{"compound": "amorphous InGaZnO4 of low density (5.24 g/cm³)", "system": "96 O atoms, defect-free, quenched sample 7", "method": "DFT (r2SCAN)", "remark": "such values missed their lab check; a learned potential made the glass", "mean size of the quadrupole coupling C_Q of ¹⁷O (over all) [MHz]": 4.20, "mean size of the quadrupole coupling C_Q of ¹⁷O (over the 67 bonded to 3 metals) [MHz]": 4.88, "mean size of the quadrupole coupling C_Q of ¹⁷O (over the 29 bonded to 4 metals) [MHz]": 2.62}